Simulation summary

PW91 gives PbZrO3 (P4mm) (+1% biaxial strain in the (001) plane) a hole mass (harmonic mean over directions) of 0.608 m_e. DFT (PBEsol) predicts that KH2PO3S (Cm) (+1% biaxial strain in the (010) plane, other dimensions held) (remark: doubtful) has a hole mass (harmonic mean over directions) of 8.237 m_e. mBJ gives Ga₂Al₂SnO₈ (C2/m) (uniaxial strain ∥ [001]: +1%) a hole mass (harmonic mean over directions) of 3.422 m_e. DFT (PBE) gives alpha-NaVO₃ (under biaxial strain of +1% in the (001) plane) (remark: doubtful) a hole mass (harmonic mean over directions) of 6.223 m_e. r2SCAN meta-GGA predicts that InAl₇P₅As₃ (Cm) has a hole mass (harmonic mean over directions) of 0.331 m_e. DFT (PBEsol) gives BaCaZr₂O₆ (Fm3̄m) (remark: doubtful) a hole mass (harmonic mean over directions) of 1.239 m_e. LAK predicts that Pb₃Ti₂SnO₉ (Pm) (biaxially strained by +2.25% in the (001) plane, cell otherwise fixed) (remark: doubtful) has a hole mass (harmonic mean over directions) of 0.758 m_e. r2SCAN meta-GGA predicts that InF₃ (Pm3̄m) (under biaxial strain of -2.4% in the (001) plane) (remark: doubtful) has a hole mass (harmonic mean over directions) of 0.903 m_e. DFT (PBE) gives Ca2WTeO8 (I-4) (remark: doubtful) a hole mass (harmonic mean over directions) of 3.032 m_e. DFT (PBEsol) gives scheelite-type KO₄I (remark: doubtful) a hole mass (harmonic mean over directions) of 6.756 m_e. PBE+D3 gives orthorhombic MgSiN₂ (Pna2₁) (under biaxial strain of +1% in the (010) plane) a hole mass (harmonic mean over directions) of 1.415 m_e. rVV10 predicts that In₄GaAlP₆ (Cm) (uniaxial strain ∥ [100]: +3%) has a hole mass (harmonic mean over directions) of 0.158 m_e. PW91 predicts that Pb2HfTiO6 (Amm2) has a hole mass (harmonic mean over directions) of 0.560 m_e. GLLB-SC gives Si₃CO₈ (C2) (under biaxial strain of +0.75% in the (001) plane) a hole mass (harmonic mean over directions) of 3.176 m_e. optB88-vdW gives NaNbO2S (P4/mmm) (at 15 GPa) a hole mass (harmonic mean over directions) of 0.217 m_e. DFT (PBEsol) gives FeHf₂NbO₈ (Cmm2) (remark: doubtful) a hole mass (harmonic mean over directions) of 1.881 m_e. DFT (PBEsol) gives Li₂BiNbO₆ (R3) (uniaxial strain ∥ [0001]: +0.5%) (remark: doubtful) a hole mass (harmonic mean over directions) of 2.255 m_e. LAK predicts that Pb₃HfTi₂O₉ (P4mm) has a hole mass (harmonic mean over directions) of 0.542 m_e. vdW-DF-cx predicts that zinc-blende SiC has a hole mass (harmonic mean over directions) of 0.504 m_e. As measured, it has a hole mass of 0.45 m_e (3C). r2SCAN meta-GGA gives cubic Y2O3 (Ia-3) (remark: doubtful) a hole mass (harmonic mean over directions) of 4.448 m_e. PBEsol+D3(BJ) predicts that alpha-NaOH (Cmcm) has a hole mass (harmonic mean over directions) of 1.308 m_e. DFT (PBE) predicts that scheelite-type NaLaW₂O₈ (I4̄) (remark: doubtful) has a hole mass (harmonic mean over directions) of 2.555 m_e. DFT-LDA predicts that ScInAlN₃ (P3m1) (remark: doubtful) has a hole mass (harmonic mean over directions) of 0.704 m_e. GFN1-xTB (tight binding) gives GeSi2N4 (P21/m) a hole mass (harmonic mean over directions) of 2.097 m_e. DFT (PBE) predicts that In₃GaP₄ (P4̄3m) (under biaxial strain of +2.4% in the (111) plane) has a hole mass (harmonic mean over directions) of 0.134 m_e, an energy relative to the unstrained cell of 11.65 meV/atom and a mean in-plane stress, positive in tension of 3.030 GPa. SCAN predicts that TiSiO₄ (F4̄3m) (remark: doubtful) has a hole mass (harmonic mean over directions) of 1.658 m_e. DFT-LDA predicts that Si₃Ge₃N₈ (P6̄) (remark: doubtful) has a hole mass (harmonic mean over directions) of 1.628 m_e. DFT (PBEsol) predicts that Na3AlP2 (C2/c) (-4.5% biaxial strain in the (001) plane) (remark: doubtful: it relaxed to a cell whose proportions differ from the given one's by over 8%) has a hole mass (harmonic mean over directions) of 1.336 m_e, an energy relative to the unstrained cell of 17.00 meV/atom and a mean in-plane stress, positive in tension of -2.581 GPa. r2SCAN meta-GGA predicts that ScSbSe₃ (R3m) has a hole mass (harmonic mean over directions) of 0.386 m_e. r2SCAN+D4 gives a 2D sheet of HAlO₂ (remark: doubtful: the differences between the cells may be largely numerical noise or rounding) a hole mass (harmonic mean over directions) of 0.771 m_e. DFT (PBEsol) predicts that CdB2ZrO6 (R-3) has a hole mass (harmonic mean over directions) of 1.157 m_e. r2SCAN meta-GGA predicts that YLuAl₂O₆ (P3̄m1) has a hole mass (harmonic mean over directions) of 1.176 m_e.